Calculated properties

Calculations on Pt2P3N (space group P21) with GGA-PBEsol (remark: doubtful: the gap is so narrow that the bands may be inverted) yield a mean electron mass of 0.46 electron masses.
Calculations on Li$_{2}$GaO$_{2}$F (space group P-3m1) with r²SCAN yield a mean electron mass of 0.52 electron masses.
With GGA-PBEsol, we obtain for Rb2CsTcO4 (space group I-4) a mean electron mass of 1.44 electron masses.
Calculations on ZrNb3O6 (space group R-3) with r²SCAN (remark: doubtful) yield a mean electron mass of 2.47 electron masses.
With r²SCAN, we obtain for AlPS$_{3}$Se (space group P1) a mean electron mass of 0.80 electron masses.
With GGA-PBEsol, we obtain for RbK3Na2Sb2 (space group P3m1) a mean electron mass of 0.11 electron masses.
With GGA-PBEsol, we obtain for Pb$_{2}$MgS$_{2}$Se (space group I4/mmm) (remark: doubtful) a mean electron mass of 0.24 electron masses.
Calculations on K$_{2}$LiF$_{3}$ (space group C2/c) with HSEsol yield a mean electron mass of 0.60 electron masses.
Calculations on BeZnGe$_{2}$As$_{4}$ (space group I-4) with vdW-DF3-opt2 yield a mean electron mass of 0.20 electron masses.
Calculations on Mg$_{3}$Ge$_{2}$CN$_{6}$ (space group C2/m) with DFT-LDA yield a mean electron mass of 0.47 electron masses.
Calculations on ZnIn$_{2}$GeO$_{6}$ (space group R-3) with GGA-PBEsol yield a mean electron mass of 0.18 electron masses.
With GGA-PBEsol, we obtain for MgCd$_{4}$Se$_{3}$Te$_{2}$ (space group R3m) a mean electron mass of 0.07 electron masses.
With r2SCAN-L, we obtain for BaPH (space group R3m) a mean electron mass of 0.46 electron masses.
Calculations on Al$_{5}$P$_{2}$As$_{2}$Sb (space group R3m) with DFT-LDA yield a mean electron mass of 0.33 electron masses.
With r²SCAN, we obtain for Pb$_{3}$SSe$_{2}$ (space group C2/m) (remark: doubtful) a mean electron mass of 0.16 electron masses.
With TASK, we obtain for GaAl$_{3}$P$_{3}$Sb (space group P3m1) a mean electron mass of 0.20 electron masses.